HSE06 with spin–orbit coupling run on GaAs/Al0.875In0.125As heterojunction on In0.0625Ga0.9375As(001) finished: barrier height for electrons going from GaAs to Al0.875In0.125As = 0.205 eV, barrier height for holes going from GaAs to Al0.875In0.125As = 0.465 eV, calculated band gap Eg of GaAs = 1.24 eV, calculated band gap Eg of Al0.875In0.125As = 1.91 eV
a dielectric-dependent hybrid with spin–orbit coupling run on NaNbO3/NaSbO3 on CaTiO3(001) (remark: this method failed a lab check: barrier for electrons) finished: barrier height for electrons going from NaNbO3 to NaSbO3 = -0.428 eV
HSE06 with spin–orbit coupling run on Si/Ge0.875Sn0.125 on Si0.92Sn0.08(001) finished: barrier height for electrons going from Si to Ge0.875Sn0.125 = 0.502 eV, barrier height for holes going from Si to Ge0.875Sn0.125 = -1.10 eV, calculated band gap Eg of Si = 0.857 eV
HSE06 with spin–orbit coupling run on Ga0.375In0.625As/In0.1875Al0.8125As0.5625Sb0.4375 heterojunction on InP(001) finished: barrier height for electrons going from Ga0.375In0.625As to In0.1875Al0.8125As0.5625Sb0.4375 = 1.03 eV, barrier height for holes going from Ga0.375In0.625As to In0.1875Al0.8125As0.5625Sb0.4375 = -0.0164 eV, calculated band gap Eg of Ga0.375In0.625As = 0.536 eV, calculated band gap Eg of In0.1875Al0.8125As0.5625Sb0.4375 = 1.55 eV
HSE06 with spin–orbit coupling run on In0.1875Ga0.8125As0.625Sb0.375/Al0.5Ga0.5As0.25Sb0.75 heterojunction on Al0.5Ga0.5As0.25Sb0.75(001) finished: barrier height for electrons going from In0.1875Ga0.8125As0.625Sb0.375 to Al0.5Ga0.5As0.25Sb0.75 = 0.817 eV, barrier height for holes going from In0.1875Ga0.8125As0.625Sb0.375 to Al0.5Ga0.5As0.25Sb0.75 = 0.118 eV, calculated band gap Eg of In0.1875Ga0.8125As0.625Sb0.375 = 0.322 eV, calculated band gap Eg of Al0.5Ga0.5As0.25Sb0.75 = 1.26 eV
HSE06 with spin–orbit coupling run on AlSb/AlAs0.25Sb0.75 on GaSb(001) finished: barrier height for electrons going from AlSb to AlAs0.25Sb0.75 = -0.183 eV, barrier height for holes going from AlSb to AlAs0.25Sb0.75 = 0.107 eV, calculated band gap Eg of AlSb = 1.46 eV, calculated band gap Eg of AlAs0.25Sb0.75 = 1.38 eV
HSE06 with spin–orbit coupling run on InAs/Ga0.3125Al0.6875Sb heterojunction on In0.75Al0.25As(001) finished: barrier height for electrons going from InAs to Ga0.3125Al0.6875Sb = 1.21 eV, barrier height for holes going from InAs to Ga0.3125Al0.6875Sb = -0.405 eV, calculated band gap Eg of InAs = 0.316 eV, calculated band gap Eg of Ga0.3125Al0.6875Sb = 1.13 eV
a dielectric-dependent hybrid with spin–orbit coupling run on K0.5Ag0.5NbO3/CaHf0.5Sn0.5O3 on NdScO3(001) (remark: this method failed a lab check: barrier for electrons) finished: barrier height for electrons going from K0.5Ag0.5NbO3 to CaHf0.5Sn0.5O3 = 2.98 eV
HSE06 with spin–orbit coupling run on InAs/GaSb0.875P0.125 heterojunction on InP(001) finished: barrier height for electrons going from InAs to GaSb0.875P0.125 = 0.990 eV, barrier height for holes going from InAs to GaSb0.875P0.125 = -0.535 eV, calculated band gap Eg of InAs = 0.319 eV, calculated band gap Eg of GaSb0.875P0.125 = 0.773 eV
HSE06 with spin–orbit coupling run on In0.875Ga0.125As/InP on In0.75Al0.25As(001) finished: barrier height for electrons going from In0.875Ga0.125As to InP = 0.466 eV, barrier height for holes going from In0.875Ga0.125As to InP = 0.389 eV, calculated band gap Eg of In0.875Ga0.125As = 0.353 eV, calculated band gap Eg of InP = 1.21 eV
HSE06 with spin–orbit coupling run on Cd0.6875Zn0.3125Se/Zn0.375Cd0.5Mg0.125Se heterojunction on Zn0.375Cd0.625Se(001) finished: barrier height for electrons going from Cd0.6875Zn0.3125Se to Zn0.375Cd0.5Mg0.125Se = 0.181 eV, barrier height for holes going from Cd0.6875Zn0.3125Se to Zn0.375Cd0.5Mg0.125Se = 0.115 eV, calculated band gap Eg of Cd0.6875Zn0.3125Se = 1.57 eV, calculated band gap Eg of Zn0.375Cd0.5Mg0.125Se = 1.87 eV
HSE06 with spin–orbit coupling run on In0.3125Ga0.6875P/Hg0.25Zn0.75Se on Ge(110) (remark: this method failed a lab check: barrier for electrons) finished: barrier height for electrons going from In0.3125Ga0.6875P to Hg0.25Zn0.75Se = -0.623 eV
HSE06 with spin–orbit coupling run on Ga0.875In0.125N/GaN heterojunction on In0.375Al0.625N(0001) finished: barrier height for electrons going from Ga0.875In0.125N to GaN = 0.260 eV, calculated band gap Eg of Ga0.875In0.125N = 2.60 eV, calculated band gap Eg of GaN = 2.85 eV
HSE06 with spin–orbit coupling run on Ga0.75Al0.25As/Al0.0625Ga0.9375As0.5625Sb0.4375 heterojunction on GaAs(001) finished: barrier height for electrons going from Ga0.75Al0.25As to Al0.0625Ga0.9375As0.5625Sb0.4375 = 0.0188 eV, barrier height for holes going from Ga0.75Al0.25As to Al0.0625Ga0.9375As0.5625Sb0.4375 = -0.715 eV, calculated band gap Eg of Ga0.75Al0.25As = 1.62 eV, calculated band gap Eg of Al0.0625Ga0.9375As0.5625Sb0.4375 = 0.927 eV
HSE06 with spin–orbit coupling run on GaAs0.5P0.5/MgS on Ge(110) (remark: this method failed a lab check: barrier for electrons) finished: barrier height for electrons going from GaAs0.5P0.5 to MgS = 0.378 eV
HSE06 with spin–orbit coupling run on Ga0.625Al0.375N/Ga0.75In0.25N heterojunction on In0.125Ga0.875N(0001) finished: barrier height for electrons going from Ga0.625Al0.375N to Ga0.75In0.25N = -0.997 eV, calculated band gap Eg of Ga0.625Al0.375N = 3.64 eV, calculated band gap Eg of Ga0.75In0.25N = 2.29 eV
HSE06 with spin–orbit coupling run on In0.5Al0.1875Ga0.3125As/In0.25Ga0.75As0.25Sb0.75 on InP(001) finished: barrier height for electrons going from In0.5Al0.1875Ga0.3125As to In0.25Ga0.75As0.25Sb0.75 = 0.299 eV, barrier height for holes going from In0.5Al0.1875Ga0.3125As to In0.25Ga0.75As0.25Sb0.75 = -0.827 eV, calculated band gap Eg of In0.5Al0.1875Ga0.3125As = 0.931 eV, calculated band gap Eg of In0.25Ga0.75As0.25Sb0.75 = 0.403 eV
HSE06 with spin–orbit coupling run on Si/Ge0.875Sn0.125 on Si0.59Ge0.41(001) finished: barrier height for electrons going from Si to Ge0.875Sn0.125 = 0.504 eV, barrier height for holes going from Si to Ge0.875Sn0.125 = -1.09 eV, calculated band gap Eg of Si = 0.854 eV
HSE06 with spin–orbit coupling run on Cd0.5625Zn0.4375Se/Zn0.375Mg0.625Se0.75Te0.25 heterojunction on InP(001) finished: barrier height for electrons going from Cd0.5625Zn0.4375Se to Zn0.375Mg0.625Se0.75Te0.25 = 0.771 eV, barrier height for holes going from Cd0.5625Zn0.4375Se to Zn0.375Mg0.625Se0.75Te0.25 = 0.00352 eV, calculated band gap Eg of Cd0.5625Zn0.4375Se = 1.68 eV, calculated band gap Eg of Zn0.375Mg0.625Se0.75Te0.25 = 2.46 eV
HSE06 with spin–orbit coupling run on Ga0.6875In0.3125As/In0.3125Al0.6875As0.125P0.875 heterojunction on In0.25Ga0.75As(001) finished: barrier height for electrons going from Ga0.6875In0.3125As to In0.3125Al0.6875As0.125P0.875 = 0.405 eV, barrier height for holes going from Ga0.6875In0.3125As to In0.3125Al0.6875As0.125P0.875 = 0.648 eV, calculated band gap Eg of Ga0.6875In0.3125As = 0.809 eV, calculated band gap Eg of In0.3125Al0.6875As0.125P0.875 = 1.86 eV
HSE06 with spin–orbit coupling run on Ga0.6875In0.3125As/Al0.625Ga0.375As0.8125Sb0.1875 heterojunction on In0.25Al0.75As(001) finished: barrier height for electrons going from Ga0.6875In0.3125As to Al0.625Ga0.375As0.8125Sb0.1875 = 0.789 eV, barrier height for holes going from Ga0.6875In0.3125As to Al0.625Ga0.375As0.8125Sb0.1875 = 0.124 eV, calculated band gap Eg of Ga0.6875In0.3125As = 0.801 eV, calculated band gap Eg of Al0.625Ga0.375As0.8125Sb0.1875 = 1.71 eV
HSE06 with spin–orbit coupling run on Zn0.5Cd0.5Se/Zn0.1875Mg0.8125S0.1875Se0.8125 on Zn0.625Cd0.375Se(001) finished: barrier height for electrons going from Zn0.5Cd0.5Se to Zn0.1875Mg0.8125S0.1875Se0.8125 = 0.813 eV, barrier height for holes going from Zn0.5Cd0.5Se to Zn0.1875Mg0.8125S0.1875Se0.8125 = 0.771 eV, calculated band gap Eg of Zn0.5Cd0.5Se = 1.74 eV, calculated band gap Eg of Zn0.1875Mg0.8125S0.1875Se0.8125 = 3.33 eV
HSE06 with spin–orbit coupling run on GaP0.1875As0.8125/Al0.6875In0.3125P heterojunction on GaAs(001) finished: barrier height for electrons going from GaP0.1875As0.8125 to Al0.6875In0.3125P = -0.102 eV, barrier height for holes going from GaP0.1875As0.8125 to Al0.6875In0.3125P = 0.730 eV, calculated band gap Eg of GaP0.1875As0.8125 = 1.46 eV, calculated band gap Eg of Al0.6875In0.3125P = 2.09 eV
HSE06 with spin–orbit coupling run on Ge0.03125Si0.96875/Ge0.6875Si0.3125 heterojunction on Si0.75Ge0.25(001) finished: barrier height for electrons going from Ge0.03125Si0.96875 to Ge0.6875Si0.3125 = 0.380 eV, barrier height for holes going from Ge0.03125Si0.96875 to Ge0.6875Si0.3125 = -0.580 eV, calculated band gap Eg of Ge0.03125Si0.96875 = 0.970 eV, calculated band gap Eg of Ge0.6875Si0.3125 = 0.771 eV
HSE06 with spin–orbit coupling run on In0.75Ga0.25As0.8125Sb0.1875/In0.625Al0.375As0.75Sb0.25 heterojunction on InAs(001) finished: barrier height for electrons going from In0.75Ga0.25As0.8125Sb0.1875 to In0.625Al0.375As0.75Sb0.25 = 0.461 eV, barrier height for holes going from In0.75Ga0.25As0.8125Sb0.1875 to In0.625Al0.375As0.75Sb0.25 = 0.0877 eV, calculated band gap Eg of In0.75Ga0.25As0.8125Sb0.1875 = 0.164 eV, calculated band gap Eg of In0.625Al0.375As0.75Sb0.25 = 0.713 eV
HSE06 with spin–orbit coupling run on In0.75Ga0.25As/In0.25Al0.75As0.5625Sb0.4375 on In0.25Al0.75As(001) finished: barrier height for electrons going from In0.75Ga0.25As to In0.25Al0.75As0.5625Sb0.4375 = 0.917 eV, barrier height for holes going from In0.75Ga0.25As to In0.25Al0.75As0.5625Sb0.4375 = -0.143 eV, calculated band gap Eg of In0.75Ga0.25As = 0.468 eV, calculated band gap Eg of In0.25Al0.75As0.5625Sb0.4375 = 1.24 eV
HSE06 with spin–orbit coupling run on In0.125Ga0.875As0.125Sb0.875/In0.125Al0.25Ga0.625As0.125Sb0.875 on GaSb(001) finished: barrier height for electrons going from In0.125Ga0.875As0.125Sb0.875 to In0.125Al0.25Ga0.625As0.125Sb0.875 = 0.248 eV, barrier height for holes going from In0.125Ga0.875As0.125Sb0.875 to In0.125Al0.25Ga0.625As0.125Sb0.875 = 0.119 eV, calculated band gap Eg of In0.125Ga0.875As0.125Sb0.875 = 0.404 eV, calculated band gap Eg of In0.125Al0.25Ga0.625As0.125Sb0.875 = 0.771 eV
HSE06 with spin–orbit coupling run on Al0.1875Ga0.8125As/GaAs0.6875Sb0.3125 on GaAs(001) finished: barrier height for electrons going from Al0.1875Ga0.8125As to GaAs0.6875Sb0.3125 = -0.0438 eV, barrier height for holes going from Al0.1875Ga0.8125As to GaAs0.6875Sb0.3125 = -0.582 eV, calculated band gap Eg of Al0.1875Ga0.8125As = 1.53 eV, calculated band gap Eg of GaAs0.6875Sb0.3125 = 0.909 eV
HSE06 with spin–orbit coupling run on Ge0.21875Si0.78125/Ge0.09375Si0.90625 heterojunction on Si0.75Ge0.25(001) finished: barrier height for electrons going from Ge0.21875Si0.78125 to Ge0.09375Si0.90625 = -0.108 eV, barrier height for holes going from Ge0.21875Si0.78125 to Ge0.09375Si0.90625 = 0.0709 eV, calculated band gap Eg of Ge0.21875Si0.78125 = 1.02 eV, calculated band gap Eg of Ge0.09375Si0.90625 = 0.986 eV
a dielectric-dependent hybrid with spin–orbit coupling run on LaGaO3/NaSbO3 heterojunction on NdGaO3(001) (remark: this method failed a lab check: barrier for electrons) finished: barrier height for electrons going from LaGaO3 to NaSbO3 = -3.03 eV
HSE06 with spin–orbit coupling run on In0.5Al0.0625Ga0.4375As/Al0.3125Ga0.6875As0.625Sb0.375 heterojunction on InP(001) finished: barrier height for electrons going from In0.5Al0.0625Ga0.4375As to Al0.3125Ga0.6875As0.625Sb0.375 = 0.601 eV, barrier height for holes going from In0.5Al0.0625Ga0.4375As to Al0.3125Ga0.6875As0.625Sb0.375 = -0.262 eV, calculated band gap Eg of In0.5Al0.0625Ga0.4375As = 0.742 eV, calculated band gap Eg of Al0.3125Ga0.6875As0.625Sb0.375 = 1.08 eV
HSE06 with spin–orbit coupling run on InSb0.125As0.875/AlSb0.5As0.5 heterojunction on InAs(001) finished: barrier height for electrons going from InSb0.125As0.875 to AlSb0.5As0.5 = 1.05 eV, barrier height for holes going from InSb0.125As0.875 to AlSb0.5As0.5 = 0.163 eV, calculated band gap Eg of InSb0.125As0.875 = 0.136 eV, calculated band gap Eg of AlSb0.5As0.5 = 1.35 eV